At the DFT (r2SCAN) level, monoclinic Fe2TeSeS2 (#6) (under 12 GPa pressure) shows an average DOS within approximately ±0.2 eV of the Fermi level of 0.075 states/eV per atom.

At the r2SCAN+D3(BJ) level, trigonal Pt2SnS2Se4 (#156) ([0001] axis strained uniaxially by -0.75%) shows an average DOS within approximately ±0.2 eV of the Fermi level of 0.087 states/eV per atom, an energy relative to the unstrained structure of 0.149 meV per atom and an applied uniaxial stress (σ > 0 for tension) of -0.162 GPa.

At the DFT-PBEsol level, orthorhombic Hg3Zn2SeTe4 (#71) shows an average DOS within approximately ±0.2 eV of the Fermi level of 0.462 states/eV per atom.

At the DFT-PBEsol level, LaAu2ZnSn (P4/nmm) (remark: doubtful) shows an average DOS within approximately ±0.2 eV of the Fermi level of 0.299 states/eV per atom.

At the WC level, hexagonal Hf2S (#194) (remark: doubtful) shows an average DOS within approximately ±0.2 eV of the Fermi level of 0.472 states/eV per atom.

At the DFT (LDA) level, tetragonal PbTaY (#129) (constrained to the YTaGe lattice) shows an average DOS within approximately ±0.2 eV of the Fermi level of 0.865 states/eV per atom.

According to WC, tetragonal Mn3CuSr2P4 (#115) has an average DOS within approximately ±0.2 eV of the Fermi level of 0.838 states/eV per atom, a spin polarisation near the Fermi level of -67.47 % and a maximum site-projected spin moment of 3.902 μB.

At the DFT-PBEsol level, trigonal In2Pd2AgNi (#156) (-1% (11-20) biaxial strain) shows an average DOS within approximately ±0.2 eV of the Fermi level of 0.439 states/eV per atom, an energy relative to the unstrained structure of 2.322 meV per atom and an average in-plane stress (σxx + σyy)/2 (tensile > 0) of -2.436 GPa.